DFT results

Zn-doped GaSb (F-43m, 6.25% of Ga sites substituted, 1.1×10²¹ cm⁻³), periodically arranged neutral impurities, cell dimensions from r2SCAN+rVV10 for the undoped crystal, no spin-orbit interaction | LAK on r2SCAN geometries (remark: the same calculation in HSE06 missed its lab check) | upward shift of the absorption onset energy 0.689 eV | optical effective mass of holes m*_opt 0.355 m0 | intraband plasma frequency 2.07 eV
Se-site-doped ZnSe (F-43m) with 6.9×10²⁰ Cl atoms per cm³ (3.12% of that sublattice), neutral dopants arranged periodically, fixed undoped r2SCAN cell, without spin-orbit interaction | TASK on r2SCAN geometries (remark: the same calculation in HSE06 missed its lab check) | rigid-band blue shift of the absorption edge of the undoped host at the same electron density 1.156 eV | optical mass for the same number of electrons added to the frozen bands of the undoped host 0.412 m0 | unscreened plasmon energy of the undoped host at matched electron density in the rigid-band approximation (RBA) 1.52 eV
Te-site-doped CdTe (F-43m) with 9.0×10²⁰ I atoms per cm³ (6.25% of that sublattice), periodically arranged neutral impurities, cell dimensions from r2SCAN+rVV10 for the undoped crystal, no spin-orbit interaction | TASK on r2SCAN geometries (remark: the same calculation in HSE06 missed its lab check) | rigid-band blue shift of the absorption edge of the undoped host at the same electron density 1.147 eV | optical mass for the same number of electrons added to the frozen bands of the undoped host 0.421 m0 | unscreened plasmon energy of the undoped host at matched electron density in the rigid-band approximation (RBA) 1.72 eV
Ga-site-doped GaAs (F-43m) with 3.4×10²⁰ Ca atoms per cm³ (1.56% of that sublattice), neutral dopants arranged periodically, fixed undoped r2SCAN cell, without spin-orbit interaction | LAK on r2SCAN geometries (remark: the same calculation in HSE06 missed its lab check) | upward shift of the absorption onset energy 0.215 eV
GaAlAs2:Te (P-4m2, [Te] = 6.8×10²⁰ cm⁻³, 3.12% of As sites), ordered alloy supercell, periodic charge-neutral doping, pristine r2SCAN lattice constants, SOC not included | r2SCAN meta-GGA (remark: the same calculation in HSE06 missed its lab check; the sampled k-points may miss some valleys) | increase in the optical gap ΔE_g,opt (undoped host, equal electron density in jellium) 0.365 eV | optical mass of the pristine host at the same free-electron density with compensating jellium 0.329 m0 | bare free-carrier plasmon energy of the impurity-free host with the same number of added electrons in jellium 1.69 eV
In2O3:Sb (Ia-3, [Sb] = 9.5×10²⁰ cm⁻³, 3.12% of In sites), ordered array of neutral impurities, 6 nearest-neighbor O, pure host's r2SCAN lattice, local symmetry -3, spin-orbit coupling neglected | TASK on r2SCAN geometries (remark: the same calculation in HSE06 missed its lab check; another form is close in energy, and other methods may prefer it) | rigid-band blue shift of the absorption edge of the undoped host at the same electron density 1.623 eV | optical mass for the same number of electrons added to the frozen bands of the undoped host 0.461 m0 | unscreened plasmon energy of the undoped host at matched electron density in the rigid-band approximation (RBA) 2.39 eV
Te-site-doped CdTe (F-43m) with 9.0×10²⁰ Cl atoms per cm³ (6.25% of that sublattice), periodically arranged neutral impurities, cell dimensions from r2SCAN+rVV10 for the undoped crystal, no spin-orbit interaction | TASK on r2SCAN geometries (remark: the same calculation in HSE06 missed its lab check) | rigid-band blue shift of the absorption edge of the undoped host at the same electron density 1.147 eV | optical mass for the same number of electrons added to the frozen bands of the undoped host 0.421 m0 | unscreened plasmon energy of the undoped host at matched electron density in the rigid-band approximation (RBA) 1.72 eV
In-site-doped InSb (F-43m) with 4.5×10²⁰ Sn atoms per cm³ (3.12% of that sublattice), periodically arranged neutral impurities, cell dimensions from r2SCAN+rVV10 for the undoped crystal, no spin-orbit interaction | r2SCAN meta-GGA (remark: the same calculation in HSE06 missed its lab check) | rigid-band blue shift of the absorption edge of the undoped host at the same electron density 1.016 eV | optical mass for the same number of electrons added to the frozen bands of the undoped host 0.181 m0 | unscreened plasmon energy of the undoped host at matched electron density in the rigid-band approximation (RBA) 1.86 eV